HISS gives dipalladium silicide in P-62m, no. 189 a mean density of states in a window of roughly ±0.4 eV centred on E_F of 0.168 states/eV per atom.